At the r2SCAN molecular dynamics level, the recoil ejection of SiH from the surface of Si(111), with one H on each top Si atom, then modified (added H: 1.7 per nm²) (9.896 eV of recoil energy imparted along the outward normal to the entire SiH moiety, attached via 3 Si–Si bonds with its Si lying 1.50 Å beneath the topmost atom, 1.15 nm² simulation cell, 0 K, single run) shows an upward displacement of the SiH after 97.69 fs of 3.51 Å.